Na4ZnP2 (R-3m) was studied in PET-OMat-S (machine-learned potential), where its single-crystal elastic constant C44 equals 6.59 GPa, its maximum zone-centre phonon frequency ω<sub>max</sub> of the modelled cell equals 413.1 cm-1, its ν<sub>VRH</sub> equals 0.270, its polycrystalline longitudinal sound velocity equals 4.471 km/s, its shear sound speed (polycrystalline) equals 2.511 km/s and its elastic Debye temperature θ<sub>D</sub> equals 283.5 K.
tetragonal TaNbRu<sub>4</sub>Cu<sub>2</sub> (I4/mmm, #139) was studied in SevenNet-0 (machine-learned potential), where its single-crystal elastic constant C44 equals 25.00 GPa, its ν<sub>VRH</sub> equals 0.448, its polycrystalline longitudinal sound velocity equals 4.835 km/s, its shear sound speed (polycrystalline) equals 1.487 km/s and its elastic Debye temperature θ<sub>D</sub> equals 206.5 K.
Within DFT-PBEsol, cubic LiTiPtIn (F-43m, #216) is found to have a single-crystal elastic constant C44 of 96.58 GPa, a ν<sub>VRH</sub> of 0.295, a polycrystalline longitudinal sound velocity of 4.771 km/s, a shear sound speed (polycrystalline) of 2.571 km/s and an elastic Debye temperature θ<sub>D</sub> of 342.6 K.
Ti4Nb3 (R-3m) was studied in PET-OMAD-S (machine-learned potential) (remark: doubtful: it relaxed to a cell whose proportions differ from the given one's by over 8%), where its single-crystal elastic constant C44 equals 4.27 GPa, its ν<sub>VRH</sub> equals 0.465, its polycrystalline longitudinal sound velocity equals 4.359 km/s, its shear sound speed (polycrystalline) equals 1.119 km/s and its elastic Debye temperature θ<sub>D</sub> equals 148.6 K.
Within DFT (LDA), trigonal Ge<sub>2</sub>In<sub>2</sub>STe<sub>4</sub> (P-3m1, #164) (remark: doubtful: the cell is unstable against strain in DFT) is found to have a single-crystal elastic constant C44 of 5.40 GPa and a ν<sub>VRH</sub> of 0.355.
Within PET-OMat-S (machine-learned potential), hexagonal Mo<sub>4</sub>Ni<sub>3</sub> (P6/mmm, #191) is found to have a single-crystal elastic constant C44 of 77.94 GPa, a ν<sub>VRH</sub> of 0.331, a polycrystalline longitudinal sound velocity of 6.036 km/s, a shear sound speed (polycrystalline) of 3.034 km/s and an elastic Debye temperature θ<sub>D</sub> of 425.7 K.
rhombohedral Sr<sub>2</sub>SSe (R-3m, #166) was studied in PET-OMAD-S (machine-learned potential), where its single-crystal elastic constant C44 equals 38.20 GPa, its ν<sub>VRH</sub> equals 0.248, its polycrystalline longitudinal sound velocity equals 4.564 km/s, its shear sound speed (polycrystalline) equals 2.643 km/s and its elastic Debye temperature θ<sub>D</sub> equals 287.0 K.
rhombohedral Hf<sub>2</sub>NiSn<sub>3</sub> (R-3m, #166) was studied in PET-OMat-S (machine-learned potential), where its single-crystal elastic constant C44 equals 36.27 GPa, its ν<sub>VRH</sub> equals 0.334, its polycrystalline longitudinal sound velocity equals 3.754 km/s, its shear sound speed (polycrystalline) equals 1.874 km/s and its elastic Debye temperature θ<sub>D</sub> equals 229.1 K.
Within MACE-MPA-0 (machine-learned potential), Ba2AgCuSb2 (P-6m2) is found to have a single-crystal elastic constant C44 of 26.93 GPa, a ν<sub>VRH</sub> of 0.242, a polycrystalline longitudinal sound velocity of 3.470 km/s, a shear sound speed (polycrystalline) of 2.025 km/s and an elastic Debye temperature θ<sub>D</sub> of 213.9 K.
Within PET-OMat-S (machine-learned potential), tetragonal Ba<sub>2</sub>Cu<sub>2</sub>CoO<sub>2</sub>Se<sub>2</sub> (I4/mmm, #139) (remark: doubtful: it relaxed to a cell whose proportions differ from the given one's by over 8%) is found to have a single-crystal elastic constant C44 of 11.46 GPa, a ν<sub>VRH</sub> of 0.360, a polycrystalline longitudinal sound velocity of 3.966 km/s, a shear sound speed (polycrystalline) of 1.857 km/s and an elastic Debye temperature θ<sub>D</sub> of 233.6 K.
HfCo3Zn2 (P4/mmm) was studied in PET-OMat-S (machine-learned potential), where its single-crystal elastic constant C44 equals 79.19 GPa, its ν<sub>VRH</sub> equals 0.314, its polycrystalline longitudinal sound velocity equals 4.773 km/s, its shear sound speed (polycrystalline) equals 2.485 km/s and its elastic Debye temperature θ<sub>D</sub> equals 350.7 K.
Within SevenNet-l3i5 (machine-learned potential), tetragonal NiAg<sub>2</sub>SnTe<sub>4</sub> (I-42m, #121) is found to have a single-crystal elastic constant C44 of 12.83 GPa, a ν<sub>VRH</sub> of 0.419, a polycrystalline longitudinal sound velocity of 3.067 km/s, a shear sound speed (polycrystalline) of 1.145 km/s and an elastic Debye temperature θ<sub>D</sub> of 123.6 K.
Within PET-OMat-S (machine-learned potential), La3Sb2Se (P-3m1) is found to have a single-crystal elastic constant C44 of 44.50 GPa, a ν<sub>VRH</sub> of 0.280, a polycrystalline longitudinal sound velocity of 3.882 km/s, a shear sound speed (polycrystalline) of 2.147 km/s and an elastic Debye temperature θ<sub>D</sub> of 222.4 K.
Hf5Pd3 (P4/mmm) was studied in SevenNet-0 (machine-learned potential), where its single-crystal elastic constant C44 equals 27.82 GPa, its ν<sub>VRH</sub> equals 0.420, its polycrystalline longitudinal sound velocity equals 3.772 km/s, its shear sound speed (polycrystalline) equals 1.397 km/s and its elastic Debye temperature θ<sub>D</sub> equals 176.0 K.
rhombohedral Zn<sub>4</sub>SSe<sub>2</sub>Te (R3m, #160) was studied in PET-OMat-S (machine-learned potential), where its single-crystal elastic constant C44 equals 22.26 GPa, its ν<sub>VRH</sub> equals 0.292, its polycrystalline longitudinal sound velocity equals 4.199 km/s, its shear sound speed (polycrystalline) equals 2.274 km/s and its elastic Debye temperature θ<sub>D</sub> equals 261.3 K.
tetragonal Rb<sub>2</sub>In<sub>2</sub>PbSn (P4mm, #99) was studied in MACE-MPA-0 (machine-learned potential), where its single-crystal elastic constant C44 equals 5.85 GPa, its ν<sub>VRH</sub> equals 0.271, its polycrystalline longitudinal sound velocity equals 2.078 km/s, its shear sound speed (polycrystalline) equals 1.164 km/s and its elastic Debye temperature θ<sub>D</sub> equals 114.6 K.